Computed values

compound & symmetry & case & theory & remark & calculated band gap [eV] \\
\hline
C$_{7}$H$_{10}$O$_{5}$ & P1 & 2 GPa & r2SCAN+D3(BJ) & - & 5.17 \\
IrCo$_{3}$Ni & Imm2 & biaxial ε$_{∥}$ = +2%, (010) plane & HSE06 hybrid DFT & - & 0.00 \\
NaNCO & R3m & - & GW (G₀W₀@r2SCAN) & - & 7.94 \\
Sc$_{2}$Cu$_{2}$Al$_{2}$InSn & Cmmm & (100) in-plane biaxial strain of +2.25%, no out-of-plane cell relaxation & DFT (PBEsol) & - & 0.00 \\
K$_{2}$LiP & Cmcm & - & B3LYP & - & 2.07 \\
Ni3AgSn3 & Cm & on the lattice of Ni3CuSn3 & r2SCAN+rVV10 & - & 0.00 \\
RbKHgSb & P-6m2 & - & HSE06 hybrid DFT & - & 0.00 \\
C$_{17}$H$_{22}$B$_{10}$ & P$\bar{1}$ & 0.5 GPa & HSE06+D3 & - & 2.70 \\
Ir$_{4}$Pt$_{6}$Ni$_{2}$CuAu$_{3}$ & P1 & 1.5 GPa & r2SCAN meta-GGA & - & 0.00 \\
Ba$_{7}$Y$_{3}$O$_{2}$ & Cmmm & keeping the Ba$_{7}$In$_{3}$O$_{2}$ lattice & DFT (PBEsol) & - & 0.00 \\
Sc$_{2}$MoO$_{6}$ & I$\bar{4}$2m & - & evGW0@r2SCAN & - & 5.17 \\
AgF$_{2}$H & R$\bar{3}$m & - & HSE06@PBE & - & 3.53 \\
Y$_{3}$GaSe$_{4}$S$_{2}$ & P1 & biaxial ε$_{∥}$ = +3.6%, (001) plane & PBE0 & - & 3.08 \\
Sc$_{3}$InTe$_{6}$ & R3m & - & BLYP & - & 0.18 \\
MgPt2 & Fd-3m & on the lattice of MgNi2 & SCAN+rVV10 & - & 0.00 \\
FeGa$_{2}$ & P4/mmm & - & DFT-LDA & not the ground state; doubtful & 0.00 \\